Simulation summary

According to PET-MAD-S 1.6 (machine-learned potential), a neutral S monovacancy (VS) in ordered HfS0.5SeTe0.5 (#156) (24-atom host supercell, chemical potentials taken from the elemental phases) (remark: doubtful: it includes the strain energy of another functional's geometry) has a formation enthalpy of 4.5 eV.
At the PBEsol level, a neutral Ti monovacancy (VTi) (next to 3 C and 3 N) in ordered Hf1.5Ti1.5CN2 (#8) (36-atom host supercell, chemical potentials taken from the elemental phases) shows a formation enthalpy of 5.3 eV.
At the PBE+D3(BJ) level, a neutral S vacancy (site 2 of 6) in Mo4S6SeTe (P3m1) (36-atom cell, from the pure elements) shows a formation enthalpy of 3.4 eV.
According to PET-MAD-S 1.6 (machine-learned potential), a neutral Mo-on-Al antisite defect (MoAl) (next to 8 Al, 2 Mo and 2 Ti) in TiMoAl6 (#12) (24-atom host supercell, chemical potentials taken from the elemental phases) has a formation enthalpy of 1.4 eV.